Computed values

formula; space group; method; result
ScHfSi₂; Amm2; r2SCAN meta-GGA; computed band gap with SOC 0.00 eV
Tl₂BiCuCl₆; I4mm; HSE06 hybrid DFT; computed energy band gap 2.07 eV
ErNiC₂; Amm2; r2SCAN meta-GGA; "wavelength of the dip in reflectivity 420 nm; reflectance at the dip 32 %"
TmAuGe; P6₃mc; r2SCAN meta-GGA; product of resistivity and electron mean free path along the least favourable axis 247 ×10⁻¹⁶ Ω m²
Y2RhCu; Fm-3m; r2SCAN meta-GGA; "wavelength of the dip in reflectivity 560 nm; reflectance at the dip 39 %"
CuNiF5; Immm; r2SCAN+U shifted to the HSE06 gap; "n (E ∥ a, λ = 589 nm) 2.12; refractive index at 589 nm for light polarized along b 1.98; refractive index along the c axis at 589 nm 2.50"
Ca₆GeO₈; Fm-3m; r2SCAN shifted to the HSE06 gap; "E_onset (direct absorption, α = 10/μm) 6.14 eV; optical absorption coefficient for vertical transitions at a wavelength of 589 nm 0.00 per μm; ideal solar conversion efficiency of a 0.5 micron thick PV cell without phonon-assisted absorption 0.0 %"
K₂PbP₂O₇; P-1; r2SCAN shifted to the HSE06 gap with spin–orbit coupling; "E_onset (direct absorption, α = 1/μm) 5.28 eV; computed absorption threshold measured from the band-gap energy 0.00 eV; E_onset (direct absorption, α = 10/μm) 5.39 eV; optical absorption coefficient for vertical transitions at a wavelength of 589 nm 0.00 per μm; ideal solar conversion efficiency of a 0.5 micron thick PV cell without phonon-assisted absorption 0.0 %"
Ca₂NiIrO₆; C2/m; r2SCAN+U; "m_h at 11° to the (001) plane normal 1.2 mₑ; effective mass of holes in the b direction 2.5 mₑ; m* of holes at 11° from the a-axis 6.0 mₑ"
Tb4N2Te3; Pnna; r2SCAN+rVV10; "Tb 5d PDOS per atom integrated over occupied states 1.7; occupied Tb 5d band center relative to the valence band maximum -2.45 eV; N 2p PDOS per atom integrated over occupied states 4.0; occupied N 2p band center relative to the valence band maximum -2.22 eV; Te 5s PDOS per atom integrated over occupied states 1.7; occupied Te 5s band center relative to the valence band maximum -10.47 eV"
Y₂MgRh₅B₂; P4/mbm; r2SCAN meta-GGA; "plasma energy ħω_p 3.84 eV; root-mean-square Fermi velocity 4.78 ×10⁵ m/s; ρλ 16.7 ×10⁻¹⁶ Ω m²; lowest plasma frequency ω_p 3.34 eV; largest intraband plasma frequency 4.69 eV; ρ × λ (best axis) 11.3 ×10⁻¹⁶ Ω m²"
Ti₂MnPdPt₂Al₂; P-4m2; r2SCAN meta-GGA; enthalpy of formation -0.83 eV/atom